| Compound | Space group | Case | Theory | Remark | Result | measured |
|---|---|---|---|---|---|---|
| tetragonal uranium palladium silicide UPd2Si2 | I4/mmm | +1.2% (001) biaxial strain | DFT-HSE06 | - | calculated electronic band gap 0.0 eV | unstrained UPd2Si2 (ThCr2Si2 type, I4/mmm): band gap 0 eV (a metal, no gap) |
| ScS2 | C2/m | - | DFT-PBEsol | - | elastic Debye temperature θD 434.1 K | - |
| tetragonal CsTl2OCl | P4/mbm | - | MACE-MPA-0 (machine-learned potential) | - | ΔEf -1.0 eV per atom | - |
| tetragonal AlSe (aluminum monoselenide) | I4/mmm | - | MS0 | - | volume 20 Å3/atom | - |
| trigonal InAl5As4P2 | P3m1 | - | SCAN | - | electron effective mass 0.39 m_0 | - |
| MgRuNi2C | P4/mmm | - | AM05 | - | ΔEf -0.1 eV per atom | - |
| tetragonal intermetallic HfZrAg | I4mm | - | N12 | - | calculated electronic band gap 0.0 eV | - |
| monoclinic MnFe2SiGe | Pm | - | HSEsol | - | calculated electronic band gap 0.0 eV | - |
| monoclinic Ca2MnSbO6 | C2/m | applied [001]–[010] shear of +1.2% | DFT-r2SCAN | not the ground state | calculated electronic band gap 0.7 eV | - |
| rhombohedral intermetallic NiAg2Cu4 | R3m | under 10 GPa pressure | PET-OMat-S (machine-learned potential) | - | volume 13 Å3/atom | - |
| MgIn2SnN4 | I-42m | - | DFT-PBEsol | - | calculated electronic band gap 0.3 eV | - |
| tetragonal intermetallic LaZrPd6 | P4/mmm | - | HSE12s | - | density of states within about 0.2 eV of the Fermi energy 0.167 states/eV per atom | - |
| AlB4N5 | I-4m2 | -0.5% biaxial strain in the (100) plane | DFT-r2SCAN | - | reciprocal of the direction-averaged inverse hole effective mass 0.959 m_0; strain energy per atom 1.065 meV per atom; average in-plane stress (tensile positive) -4.576 GPa | - |
| orthorhombic PF3 (trifluorophosphine) | Ama2 | - | HSE06+D3 | - | calculated lowest direct bandgap 7.513 eV; reciprocal of the direction-averaged inverse hole effective mass 4.989 m_0 | - |
| tetragonal intermetallic Na3Ga | P4/mmm | - | MS-B86bl | - | density of states within about 0.2 eV of the Fermi energy 0.568 states/eV per atom; Fermi-surface average of vF 6.555 10⁵ m/s | - |
| GeAsS3 | C2/m | - | DFT (LDA) | doubtful | reciprocal of the direction-averaged inverse hole effective mass 1.150 m_0 | - |